Simulation summary

[PBE0@PBE] (112̄0) CuPt-ordered InGaP₂ surface in R3m, 4.0 Å film: ionization potential = 6.32 eV
[WC] Lu (lutetium) in P6₃/mmc, (0001) surface plane, 10.9 Å film: average DOS within approximately ±0.2 eV of the Fermi level = 2.269 states/eV per atom